Relaxed structures from a DFT study of a Ga dangling bond (backed by three As) near the interface of Al2O3 on In0.5Ga0.5As(110)

They can include metastable forms and reference structures, such as a clean host or a free molecule. Learned potentials proposed many of the starting structures, and made any amorphous part.

A reaction's end (Al60As54Ga30H5In24O90, charge +1), relaxed in r2SCAN:
263
Lattice="11.849 0 0 0 12.4576 0 0.4713 -0.3127 30.4117" pbc="T T T"
As 1.672 4.102 0.182
As 1.65 8.229 0.209
As 7.382 8.268 0.173
As 1.652 12.417 0.314
As 7.844 4.129 0.432
Ga 9.098 1.885 0.632
Ga 8.911 6.451 0.652
Ga 8.958 10.037 0.714
As 7.744 12.275 0.803
Ga 2.809 2.054 0.9
Ga 2.782 6.169 0.949
Ga 2.785 10.309 0.857
H 8.553 12.292 2.084
In 0.205 4.106 2.42
In 6.17 4.111 2.506
In 0.253 8.218 2.495
In 6.114 8.25 2.473
In 0.212 12.346 2.519
As 10.5 1.999 2.627
As 10.437 6.188 2.562
As 4.432 10.257 2.642
As 10.458 10.251 2.636
As 4.482 2.101 2.656
As 4.52 6.16 2.651
In 5.883 12.39 2.72
As 1.709 4.108 4.604
As 7.684 4.095 4.638
As 1.757 8.213 4.642
As 7.655 8.231 4.602
Ga 3.081 2.043 4.73
Ga 9.026 2.009 4.668
Ga 3.13 6.146 4.721
Ga 9.051 6.175 4.654
Ga 3.087 10.302 4.727
Ga 9.02 10.303 4.675
As 1.749 12.39 4.65
As 7.633 12.39 4.687
In 0.136 -0.059 6.723
As 10.381 2.007 6.732
In 0.123 4.088 6.706
In 6.082 4.08 6.739
As 10.379 6.162 6.731
In 0.123 8.235 6.705
In 6.075 8.231 6.712
As 4.482 10.311 6.742
As 10.386 10.321 6.718
In 6.062 -0.055 6.796
As 4.46 2.021 6.775
As 4.482 6.151 6.758
As 1.725 -0.062 8.798
Ga 3.074 2.025 8.845
Ga 9.026 2.014 8.828
As 1.705 4.091 8.796
As 7.663 4.083 8.825
Ga 3.072 6.164 8.798
Ga 9.024 6.162 8.823
As 1.715 8.243 8.778
As 7.67 8.238 8.786
Ga 3.085 10.316 8.786
Ga 9.021 10.324 8.79
As 7.662 -0.057 8.853
As 4.463 6.155 10.824
As 4.484 10.313 10.802
As 10.366 10.324 10.846
In 11.976 -0.057 10.884
In 6.038 -0.042 10.926
As 4.438 2.019 10.914
As 10.369 2.017 10.905
In 6.054 4.08 10.91
In 11.979 4.079 10.908
As 10.383 6.16 10.896
In 6.057 8.225 10.86
In 11.974 8.249 10.876
As 1.762 -0.094 12.934
Ga 3.11 6.164 12.879
As 1.76 8.249 12.916
Ga 3.157 10.314 12.868
Ga 8.91 10.347 12.851
As 7.588 -0.019 13.023
Ga 3.111 1.998 13.025
Ga 8.978 2.025 12.981
As 1.765 4.084 12.961
As 7.606 4.103 13.023
Ga 8.995 6.163 12.965
As 7.616 8.223 12.956
In 11.847 -0.118 14.866
In 11.937 8.321 14.945
As 10.261 10.287 14.854
As 4.569 10.385 14.877
As 10.452 2.041 14.978
In 12.037 4.095 15.048
As 4.376 6.16 14.983
As 10.43 6.165 14.996
In 5.997 8.211 15.041
In 5.998 4.082 15.14
As 4.449 1.994 15.157
In 6.223 -0.012 15.315
Ga 2.606 6.465 16.684
Ga 3.013 10.318 16.739
As 1.601 -0.086 16.919
Ga 8.912 10.268 16.916
Ga 2.792 2.034 17.013
As 7.919 3.833 16.988
Ga 9.012 6.026 17.004
As 7.568 8.065 17.16
As 1.373 8.492 17.151
Ga 9.586 1.765 17.302
As 1.5 4.266 17.323
As 7.803 -0.02 17.438
H 3.977 10.445 17.989
H 7.171 3.977 18.299
O 3.582 6.642 18.32
O 10.324 9.985 18.274
O 10.806 2.816 18.441
O 9.971 5.543 18.844
O 3.395 1.444 18.891
O 10.457 0.483 19.021
O 4.972 4.06 19.123
Al 11.333 4.431 19.074
Al 10.975 11.342 19.188
Al 2.096 0.137 19.279
Al 3.78 5.279 19.387
Al 3.854 7.842 19.575
Al 7.032 8.438 19.6
O 5.155 9.02 19.571
Al 9.731 9.099 19.71
O 8.04 9.868 19.675
O 0.781 11.178 19.724
Al 11.159 1.819 19.949
O 8.755 7.658 19.862
Al 4.018 2.677 19.98
O 6.257 11.557 20.061
O 2.771 4.077 20.229
Al 8.992 6.025 20.238
O 1.096 1.359 20.261
O 2.29 8.365 20.349
Al 4.844 10.607 20.319
O 3.189 11.28 20.251
O 5.926 2.292 20.402
Al 6.239 4.008 20.374
O 0.705 5.702 20.409
O 7.34 5.383 20.524
O 4.51 6.489 20.519
Al 1.875 10.107 20.53
Al 6.306 0.668 20.746
O 10.935 3.604 20.728
O 11.271 8.537 20.663
O 10.06 10.745 20.752
Al 8.092 11.196 20.751
Al 0.778 7.394 20.888
O 8.036 0.523 21.098
O 6.69 7.94 21.377
Al 1.652 4.611 21.485
Al 5.935 6.313 21.59
O 10.656 1.19 21.678
O 3.543 2.135 21.667
Al 1.852 1.78 21.784
O 5.446 4.486 21.909
O 9.813 5.932 21.862
Al 11.162 9.952 21.964
O 5.247 0.409 22.079
O 1.17 9.966 22.146
O 4.968 10.179 22.098
Al 8.997 1.406 22.223
Al 10.199 4.199 22.227
O 7.749 10.481 22.386
O 1.135 3.195 22.518
Al 6.449 9.248 22.53
O 8.731 3.143 22.605
O 2.614 5.437 22.712
O 0.558 7.083 22.706
Al 11.46 0.418 23.044
O 1.408 0.496 22.952
Al 4.817 1.971 22.983
Al 10.613 7.155 22.987
O 5.195 6.587 23.161
O 10.405 8.882 23.176
Al 4.754 11.6 23.23
Al 4.317 5.022 23.32
O 11.021 11.242 23.295
O 8.919 0.436 23.708
O 11.122 4.387 23.707
Al 1.95 9.662 23.701
O 2.882 8.181 23.818
O 6.442 1.967 23.89
Al 1.95 6.621 23.9
Al 7.944 11.378 23.938
O 4.262 3.412 24.037
Al 7.583 3.307 24.108
O 3.193 10.896 24.123
O 4.083 0.739 24.16
O 6.134 8.733 24.168
O 6.245 11.681 24.201
Al 0.455 2.992 24.281
O 11.171 1.556 24.356
Al 4.523 7.651 24.381
Al 2.339 0.559 24.475
O 10.111 6.712 24.613
Al 10.705 10.036 24.593
O 6.89 4.742 24.68
O 3.596 6.028 24.899
O 0.687 9.678 24.907
O 2.046 2.231 24.967
O 8.852 10.272 24.957
Al 9.501 1.279 25.217
Al 11.219 5.337 25.246
Al 6.008 0.68 25.261
O 8.813 2.921 25.345
O 0.901 6.393 25.387
Al 3.688 2.774 25.565
O 12.069 3.838 25.842
Al 6.546 8.513 25.885
O 2.051 -0.202 26.034
O 7.711 0.474 25.965
Al 3.313 11.015 25.956
O 7.509 7.009 26.076
Al 9.261 7.029 26.146
O 4.812 8.177 26.108
O 5.015 1.802 26.342
Al 6.829 5.312 26.307
O 4.91 11.45 26.325
O 10.766 10.315 26.376
Al 3.772 5.611 26.616
O 2.994 3.985 26.725
O 10.191 5.648 26.756
O 2.511 9.703 26.819
Al 0.649 9.942 26.76
Al 8.971 10.097 26.781
O 10.091 1.414 26.867
O 7.125 9.815 26.926
Al 8.976 3.045 27.146
O 5.354 5.465 27.119
Al 1.179 6.809 27.133
Al 1.317 3.665 27.21
O 9.443 8.366 27.279
O 2.898 6.954 27.44
O 7.716 4.3 27.494
Al 3.734 8.562 27.495
O 12.154 8.27 27.59
Al 7.906 0.329 27.726
Al 5.742 10.722 27.7
Al 1.757 0.33 27.791
O 0.945 1.99 27.824
O 0.746 5.255 27.944
O 0.503 11.464 27.955
O 9.069 11.463 27.98
Al 4.956 1.214 28.087
Al 11.082 1.856 28.23
O 6.269 -0.129 28.306
O 3.376 0.584 28.261
O 8.048 1.976 28.276
O 10.394 3.502 28.312
Al 10.855 5.202 28.337
O 4.73 9.555 28.492
Al 10.657 8.247 28.608
Al 10.724 11.477 28.768
Al 6.966 3.296 28.867
O 5.431 2.572 29.039
H 5.33 5.718 29.325
O 10.519 6.597 29.348
O 10.708 0.706 29.496
O 10.595 9.807 29.481
H 5.509 5.817 30.048

A reaction's end (Al60As54Ga30H5In24O90, charge +1), relaxed in HSE06:
263
Lattice="11.849 0 0 0 12.4576 0 0.4713 -0.3127 30.4117" pbc="T T T"
As 1.636 4.014 0.177
As 1.647 8.13 0.189
As 7.351 8.247 0.173
As 1.577 12.299 0.343
As 7.797 4.135 0.476
Ga 3.09 6.081 0.532
Ga 9.066 1.881 0.659
Ga 8.907 6.466 0.666
Ga 8.939 10.018 0.715
As 7.729 12.258 0.82
Ga 2.735 10.192 0.877
Ga 2.644 1.939 0.971
H 8.543 12.271 2.102
In 0.21 4.063 2.4
In 0.278 8.153 2.442
In 6.077 4.098 2.546
In 6.068 8.152 2.475
In 0.127 12.278 2.538
As 4.432 2.032 2.634
As 10.471 1.972 2.646
As 4.434 6.111 2.607
As 10.436 6.142 2.559
As 4.41 10.183 2.65
As 10.43 10.162 2.646
In 5.836 12.327 2.72
As 1.68 4.048 4.599
As 7.645 4.025 4.632
Ga 9.019 6.111 4.642
As 1.717 8.152 4.631
As 7.61 8.16 4.602
As 1.704 12.323 4.644
Ga 8.983 1.937 4.672
Ga 3.043 1.976 4.722
Ga 3.106 6.092 4.683
Ga 3.054 10.235 4.732
Ga 8.976 10.227 4.671
As 7.587 12.318 4.682
As 10.35 1.931 6.734
In 6.04 4.014 6.727
In 11.937 4.015 6.69
As 4.441 6.079 6.744
As 10.349 6.09 6.722
In 6.031 8.155 6.71
In 11.935 8.167 6.681
As 10.348 10.249 6.718
In 11.949 12.321 6.72
As 4.426 1.948 6.769
As 4.445 10.239 6.763
In 6.022 12.328 6.792
Ga 3.026 1.945 8.832
Ga 8.989 1.933 8.824
As 1.656 4.013 8.791
As 7.623 4.003 8.809
Ga 3.033 6.085 8.783
Ga 8.983 6.086 8.807
As 1.671 8.165 8.761
As 7.623 8.164 8.787
Ga 3.045 10.237 8.815
Ga 8.98 10.248 8.788
As 1.677 12.314 8.806
As 7.614 12.323 8.854
As 4.433 6.076 10.81
In 11.93 8.17 10.845
As 4.392 1.933 10.9
As 10.332 1.925 10.91
In 6.003 3.988 10.875
In 11.933 3.996 10.901
As 10.342 6.078 10.883
In 6.017 8.15 10.863
As 4.439 10.231 10.857
As 10.323 10.244 10.852
In 5.99 12.333 10.922
In 11.94 12.311 10.898
Ga 3.079 6.086 12.86
Ga 8.913 6.053 12.922
As 1.717 8.164 12.883
Ga 3.123 10.227 12.948
Ga 8.861 10.277 12.858
As 7.508 -0.115 13.042
Ga 3.071 1.919 13.012
Ga 8.932 1.919 12.979
As 1.726 4.01 12.952
As 7.541 3.991 12.991
As 7.57 8.141 12.964
As 1.728 12.281 12.956
In 11.803 8.166 14.807
As 10.247 10.223 14.842
As 10.325 6.032 14.944
In 11.857 12.253 14.92
As 10.449 1.952 14.955
In 12.002 4.024 15.033
As 4.336 6.088 14.977
As 4.49 10.251 15.04
As 4.425 1.916 15.14
In 5.952 4.014 15.104
In 5.989 8.12 15.072
In 6.169 -0.104 15.359
Ga 2.538 6.348 16.666
Ga 2.754 9.939 16.759
Ga 8.953 10.251 16.934
Ga 2.804 1.951 17.011
As 7.863 3.83 16.955
Ga 8.974 6.019 17.009
As 1.665 12.219 16.966
As 1.059 8.208 17.081
Ga 9.498 1.801 17.23
As 7.576 8.07 17.19
As 1.456 4.154 17.319
As 7.81 -0.047 17.44
H 3.487 9.505 18.216
H 7.116 3.877 18.27
O 3.543 6.684 18.255
O 10.368 10 18.302
O 10.697 2.791 18.425
O 9.94 5.545 18.823
O 3.41 1.49 18.892
Al 11.266 4.389 19
O 10.481 0.467 19.06
O 4.981 4.143 19.107
Al 11.033 11.352 19.21
Al 2.126 0.166 19.305
Al 3.82 5.401 19.395
Al 3.867 8.031 19.369
Al 7.074 8.506 19.63
O 5.269 9.129 19.598
O 8.089 9.927 19.706
Al 9.771 9.148 19.753
O 0.829 11.208 19.78
Al 11.162 1.824 19.931
O 8.797 7.709 19.869
Al 4.02 2.765 19.954
O 6.309 11.641 20.092
O 2.812 4.174 20.219
Al 9.012 6.074 20.237
O 3.264 11.313 20.221
O 1.117 1.398 20.254
O 2.314 8.42 20.323
O 5.941 2.381 20.422
Al 6.239 4.102 20.36
O 0.751 5.785 20.448
O 4.569 6.668 20.406
Al 4.922 10.671 20.388
O 7.356 5.452 20.514
Al 1.948 10.145 20.548
O 10.973 3.637 20.683
O 11.306 8.585 20.71
Al 6.353 0.759 20.756
O 10.103 10.78 20.784
Al 8.137 11.268 20.764
Al 0.836 7.462 20.901
O 8.081 0.603 21.103
O 6.754 8.015 21.411
Al 1.687 4.69 21.476
Al 5.916 6.428 21.548
O 3.558 2.192 21.637
O 10.702 1.255 21.693
Al 1.866 1.844 21.772
O 9.865 5.984 21.847
O 5.418 4.612 21.863
Al 11.224 10.002 21.984
O 5.299 0.484 22.094
Al 9.048 1.478 22.223
Al 10.28 4.261 22.194
O 1.241 10.022 22.168
O 5.013 10.263 22.154
O 7.767 10.571 22.412
O 1.165 3.262 22.502
O 8.801 3.218 22.585
Al 6.491 9.312 22.559
O 2.636 5.502 22.727
O 0.604 7.164 22.731
Al 4.832 2.055 22.942
O 1.445 0.565 22.959
Al 10.661 7.219 22.977
Al 11.5 0.479 23.053
O 5.189 6.686 23.13
O 10.457 8.946 23.206
Al 4.337 5.111 23.304
O 11.074 11.304 23.307
Al 4.8 11.694 23.266
O 8.953 0.511 23.708
O 11.172 4.445 23.694
Al 1.998 9.733 23.73
O 6.499 2.087 23.834
Al 1.981 6.692 23.909
O 2.916 8.251 23.863
O 4.306 3.49 24.008
Al 7.978 11.455 23.958
O 4.116 0.831 24.14
Al 7.665 3.413 24.061
O 6.164 8.798 24.193
O 3.24 10.976 24.164
Al 0.495 3.057 24.27
O 6.274 11.778 24.264
O 11.21 1.616 24.367
Al 4.553 7.711 24.398
Al 2.381 0.619 24.481
O 6.959 4.832 24.637
O 10.15 6.759 24.6
Al 10.751 10.105 24.605
O 2.084 2.296 24.95
O 3.649 6.082 24.906
O 0.739 9.773 24.931
O 8.895 10.361 24.968
Al 6.131 0.867 25.176
Al 9.543 1.361 25.207
Al 11.269 5.398 25.234
O 8.86 3.004 25.323
O 0.945 6.448 25.395
Al 3.715 2.849 25.526
O 12.113 3.897 25.832
O 7.763 0.584 25.944
Al 6.581 8.559 25.9
Al 3.327 11.069 25.993
O 2.103 -0.118 26.059
O 7.549 7.066 26.068
Al 9.305 7.076 26.134
O 4.854 8.218 26.132
O 5.072 1.869 26.29
Al 6.872 5.379 26.265
O 10.8 10.344 26.386
O 4.872 11.559 26.481
Al 3.817 5.658 26.626
O 3.029 4.024 26.727
O 10.241 5.7 26.739
Al 0.677 9.982 26.783
Al 9.015 10.141 26.782
O 10.07 1.484 26.884
O 2.545 9.752 26.855
O 7.162 9.871 26.921
Al 9.014 3.117 27.121
O 5.4 5.416 27.087
Al 1.217 6.854 27.146
Al 1.343 3.708 27.215
O 9.468 8.407 27.271
O 2.938 6.999 27.434
O 7.788 4.404 27.464
Al 3.772 8.604 27.527
O 12.178 8.309 27.588
Al 7.976 0.409 27.699
Al 5.8 10.742 27.735
Al 1.765 0.396 27.809
O 0.932 2.03 27.796
Al 4.972 1.084 27.916
O 0.779 5.297 27.945
O 0.519 11.52 27.949
O 9.102 11.522 27.959
Al 11.086 1.912 28.247
O 7.994 2.074 28.223
O 6.343 -0.077 28.313
O 3.364 0.75 28.318
O 10.402 3.559 28.309
Al 10.888 5.253 28.328
O 4.795 9.574 28.515
Al 10.681 8.281 28.607
Al 7.051 3.455 28.831
Al 10.746 11.515 28.781
O 5.443 2.634 28.883
H 4.681 3.139 29.202
O 10.526 6.633 29.337
O 10.691 0.749 29.489
O 10.588 9.842 29.471
H 4.639 5.657 29.779

A reaction's end (Al60As54Ga30H5In24O90, charge +1), relaxed in HSE06:
263
Lattice="11.849 0 0 0 12.4576 0 0.4713 -0.3127 30.4117" pbc="T T T"
As 1.661 4.085 0.212
As 1.651 8.207 0.236
As 7.388 8.26 0.182
As 1.65 12.392 0.334
As 7.849 4.123 0.437
Ga 9.11 1.889 0.626
Ga 8.925 6.449 0.653
Ga 8.971 10.035 0.707
As 7.769 12.272 0.834
Ga 2.792 2.03 0.935
Ga 2.781 10.286 0.901
Ga 2.783 6.145 0.977
H 8.588 12.287 2.112
In 0.199 4.083 2.442
In 6.173 4.082 2.507
In 0.25 8.196 2.51
In 6.122 8.227 2.481
In 0.206 12.324 2.534
As 10.499 1.977 2.637
As 10.44 6.167 2.572
As 10.46 10.229 2.643
As 4.488 2.073 2.671
As 4.535 6.134 2.665
As 4.442 10.229 2.675
In 5.885 12.364 2.724
As 1.702 4.072 4.619
As 7.675 4.056 4.644
As 7.643 8.195 4.617
Ga 3.077 2.005 4.742
Ga 9.021 1.969 4.678
Ga 3.129 6.109 4.73
Ga 9.042 6.139 4.658
As 1.752 8.177 4.653
Ga 9.011 10.266 4.679
As 1.738 12.353 4.665
As 7.621 12.352 4.696
Ga 3.084 10.267 4.758
As 10.376 1.956 6.746
In 0.111 4.04 6.714
In 6.072 4.03 6.74
As 10.373 6.115 6.735
In 0.113 8.188 6.705
In 6.061 8.185 6.725
As 10.378 10.273 6.726
In 0.126 12.347 6.736
As 4.453 1.971 6.787
As 4.478 6.102 6.769
As 4.473 10.265 6.783
In 6.052 12.354 6.805
Ga 3.049 1.963 8.849
Ga 9.013 1.95 8.841
As 1.679 4.031 8.808
As 7.648 4.021 8.823
Ga 3.055 6.102 8.803
Ga 9.007 6.104 8.822
As 1.697 8.183 8.778
As 7.649 8.181 8.799
Ga 3.068 10.257 8.832
Ga 9.005 10.266 8.798
As 1.699 12.333 8.819
As 7.639 12.34 8.866
As 4.456 6.085 10.822
In 6.011 -0.112 10.933
As 4.412 1.945 10.913
As 10.351 1.936 10.929
In 6.025 3.997 10.891
In 11.951 4.007 10.918
As 10.363 6.09 10.895
In 6.036 8.162 10.873
In 11.95 8.182 10.86
As 4.46 10.243 10.869
As 10.346 10.257 10.859
In 11.96 12.325 10.911
Ga 3.096 6.088 12.87
Ga 8.929 6.056 12.934
As 1.735 8.168 12.893
Ga 8.877 10.283 12.861
Ga 3.088 1.927 13.026
Ga 8.949 1.923 13.005
As 1.74 4.014 12.964
As 7.559 3.995 13.004
As 7.589 8.147 12.968
Ga 3.138 10.234 12.958
As 1.745 12.288 12.965
As 7.525 -0.11 13.05
In 11.808 8.165 14.808
As 10.257 10.224 14.843
In 11.87 12.253 14.927
As 10.458 1.948 14.989
In 12.012 4.02 15.046
As 10.336 6.029 14.953
As 4.356 6.086 14.979
As 4.503 10.251 15.044
As 4.441 1.925 15.149
In 5.979 4.016 15.129
In 6.001 8.121 15.072
In 6.173 -0.1 15.361
Ga 2.547 6.34 16.657
Ga 2.763 9.939 16.761
Ga 8.941 10.243 16.924
Ga 2.812 1.956 17.017
As 7.89 3.804 16.975
Ga 8.98 6.003 17.019
As 1.682 12.22 16.959
As 1.071 8.204 17.076
As 7.578 8.057 17.187
Ga 9.556 1.752 17.294
As 1.47 4.156 17.321
As 7.807 -0.059 17.438
O 3.545 6.676 18.248
H 3.488 9.507 18.213
H 7.119 3.891 18.275
O 10.356 10.005 18.289
O 10.736 2.824 18.447
O 9.945 5.553 18.834
O 3.403 1.482 18.899
O 10.489 0.492 19.007
O 4.972 4.13 19.107
Al 11.296 4.429 19.057
Al 11.012 11.36 19.198
Al 2.115 0.16 19.304
Al 3.812 5.388 19.389
Al 3.855 8.017 19.371
Al 7.059 8.498 19.628
O 5.255 9.115 19.594
Al 9.754 9.145 19.734
O 8.074 9.921 19.693
O 0.81 11.21 19.764
Al 11.159 1.837 19.938
O 8.78 7.705 19.861
Al 4.011 2.757 19.962
O 6.289 11.627 20.089
O 2.793 4.169 20.211
Al 8.994 6.072 20.236
O 3.243 11.293 20.215
O 1.106 1.396 20.252
O 2.286 8.4 20.304
O 5.928 2.367 20.417
Al 6.231 4.086 20.36
O 0.703 5.752 20.409
O 4.55 6.656 20.406
Al 4.902 10.655 20.389
O 7.342 5.441 20.507
Al 1.919 10.129 20.528
O 10.947 3.634 20.715
O 11.282 8.577 20.686
Al 6.325 0.744 20.76
O 10.09 10.788 20.764
Al 8.11 11.257 20.759
Al 0.8 7.441 20.873
O 8.055 0.59 21.103
O 6.74 8.001 21.405
Al 1.662 4.676 21.466
Al 5.902 6.414 21.543
O 3.545 2.195 21.643
O 10.67 1.232 21.668
Al 1.857 1.838 21.771
O 5.405 4.597 21.857
O 9.832 5.978 21.851
Al 11.198 9.994 21.97
O 5.253 0.466 22.08
O 1.209 10.004 22.146
O 5 10.24 22.149
Al 9.022 1.468 22.224
Al 10.229 4.253 22.212
O 7.766 10.549 22.401
O 1.15 3.255 22.497
O 8.761 3.201 22.604
Al 6.485 9.299 22.557
O 2.617 5.497 22.701
O 0.578 7.137 22.701
O 1.421 0.555 22.94
Al 11.476 0.467 23.034
Al 4.817 2.032 22.959
Al 10.638 7.207 22.974
O 5.173 6.665 23.123
O 10.435 8.933 23.19
Al 4.317 5.092 23.294
O 11.056 11.29 23.297
Al 4.777 11.672 23.26
O 8.946 0.497 23.704
O 11.148 4.437 23.69
Al 1.965 9.719 23.708
O 2.893 8.242 23.84
O 6.462 2.046 23.861
Al 1.963 6.68 23.89
Al 7.967 11.445 23.949
O 4.279 3.474 24.007
O 4.095 0.81 24.148
Al 7.617 3.373 24.098
O 3.188 10.977 24.123
O 6.161 8.77 24.185
O 6.271 11.768 24.216
O 11.188 1.613 24.337
Al 0.477 3.043 24.258
Al 4.536 7.702 24.377
Al 2.355 0.597 24.461
O 10.129 6.75 24.598
Al 10.728 10.092 24.597
O 6.908 4.792 24.678
O 2.061 2.275 24.946
O 3.616 6.074 24.883
O 0.706 9.742 24.915
O 8.881 10.345 24.961
Al 6.067 0.796 25.226
Al 9.53 1.346 25.204
Al 11.243 5.384 25.227
O 8.835 2.98 25.34
O 0.92 6.438 25.378
Al 3.704 2.815 25.529
O 12.091 3.883 25.819
O 7.74 0.551 25.95
Al 6.56 8.533 25.898
O 2.06 -0.147 26.029
Al 3.304 11.057 25.961
O 7.529 7.035 26.081
Al 9.279 7.058 26.13
O 4.828 8.198 26.106
O 5.027 1.839 26.319
Al 6.842 5.342 26.309
O 4.901 11.434 26.326
O 10.782 10.339 26.386
Al 3.791 5.653 26.598
O 3.013 4.023 26.696
O 10.217 5.685 26.737
O 2.518 9.739 26.823
Al 0.661 9.973 26.766
Al 8.988 10.127 26.776
O 10.115 1.466 26.852
O 7.146 9.839 26.923
Al 8.991 3.079 27.144
O 5.366 5.498 27.113
Al 1.196 6.841 27.124
Al 1.336 3.699 27.179
O 9.457 8.393 27.263
O 2.913 6.99 27.429
O 7.723 4.321 27.492
Al 3.75 8.598 27.483
O 12.17 8.297 27.59
Al 7.915 0.363 27.706
Al 5.75 10.738 27.688
Al 1.767 0.374 27.778
O 0.957 2.033 27.816
O 0.769 5.281 27.93
O 0.516 11.506 27.95
O 9.079 11.502 27.962
Al 4.962 1.232 28.061
Al 11.094 1.897 28.223
O 6.281 -0.105 28.275
O 3.381 0.613 28.263
O 8.075 2.001 28.272
O 10.406 3.542 28.306
Al 10.878 5.236 28.316
O 4.755 9.564 28.49
Al 10.666 8.271 28.593
Al 10.732 11.508 28.749
Al 6.981 3.309 28.859
O 5.451 2.583 29.01
H 5.334 5.71 29.339
O 10.529 6.621 29.333
O 10.713 0.739 29.48
O 10.592 9.834 29.463
H 5.521 5.793 30.063
